DFT results

At the vdW-DF2 level, ScYN2 [P4/mmm, tetragonal] shows an enthalpy of formation of -2.08 eV atom⁻¹.

According to DFT (PBE), FeCo2Te4 [C2/m] (remark: doubtful) has an enthalpy of formation of -0.12 eV atom⁻¹.

According to TPSS, ZrCe [R-3m, rhombohedral] has an enthalpy of formation of 0.14 eV atom⁻¹.

According to r2SCAN meta-GGA, SnSi4C3Ge2 [R3m, rhombohedral] (remark: doubtful: it includes the strain energy of another functional's geometry) has an enthalpy of formation of 0.13 eV atom⁻¹.

At the MACE-MPA-0 (machine-learned potential) level, SnSi3O8 [R3m, rhombohedral] shows an enthalpy of formation of -2.50 eV atom⁻¹.

According to rVV10, RuTiPb2O6 [P4/mmm, tetragonal] has an enthalpy of formation of -1.82 eV atom⁻¹.

According to PET-OMat-S (machine-learned potential), Al3CuNiRh [P4mm, tetragonal] has an enthalpy of formation of -0.65 eV atom⁻¹.

According to PBE+U, Eu5BGe3 [P6_3/mcm, hexagonal] has an enthalpy of formation of -0.18 eV atom⁻¹.

According to optB88-vdW, SiS2 [P6_3/mmc, hexagonal] has an enthalpy of formation of -0.21 eV atom⁻¹. As measured, SiS2 (Ibam) has a formation enthalpy of -250.6 kJ/mol (298 K).

According to DFT (PBE), Hf2Ba2P3I3 [P-6m2, hexagonal] has an enthalpy of formation of -1.01 eV atom⁻¹.

At the DFT (PBE) level, Co6WTa [P4/mmm, tetragonal] shows an enthalpy of formation of -0.15 eV atom⁻¹.

According to SevenNet-0 (machine-learned potential), SnRuSr2O6 [P4/mbm, tetragonal] has an enthalpy of formation of -2.02 eV atom⁻¹.

At the DFT (PBE) level, AlScN2 [P3m1, trigonal] (remark: doubtful: it includes the strain energy of another functional's geometry) shows an enthalpy of formation of -1.41 eV atom⁻¹.

At the DFT (PBEsol) level, Ga4InN5 [R3m, rhombohedral] shows an enthalpy of formation of -0.45 eV atom⁻¹.

At the DFT (PBE) level, Co12Cd2Si7 [P-6, hexagonal] shows an enthalpy of formation of -0.31 eV atom⁻¹.

According to DFT-LDA, CuS [P6_3mc, hexagonal] has an enthalpy of formation of -0.29 eV atom⁻¹. Measurements on CuS (P63/mmc) find a formation enthalpy of -0.275 eV/atom (298 K).

At the DFT (PBEsol) level, Co6WTi [P-6m2, hexagonal] shows an enthalpy of formation of -0.23 eV atom⁻¹.

According to PET-OMat-S (machine-learned potential), HgGe4S5 [I4/mmm, tetragonal] has an enthalpy of formation of -0.17 eV atom⁻¹.

According to DFT-LDA, AlScSiO [R-3m, rhombohedral] has an enthalpy of formation of -1.58 eV atom⁻¹.

At the PBE+U level, Tl2Ti7Cr2O19 [C2/m] shows an enthalpy of formation of -2.88 eV atom⁻¹.

According to PBE+U, Li2FeNiF6 [P-1] has an enthalpy of formation of -2.74 eV atom⁻¹.

According to r2SCAN meta-GGA, Co3Mn [Cmmm, orthorhombic] (remark: doubtful: it includes the strain energy of another functional's geometry) has an enthalpy of formation of -0.02 eV atom⁻¹.

At the DFT (PBE) level, TiZrSe4 [P-4m2, tetragonal] (remark: doubtful: it includes the strain energy of another functional's geometry) shows an enthalpy of formation of -0.90 eV atom⁻¹.

According to PBE+D3, β-Sb2Te3 has an enthalpy of formation of -0.08 eV atom⁻¹. As measured, Sb2Te3 (rhombohedral, R-3m) has a formation enthalpy of -56.5 kJ/mol (298 K).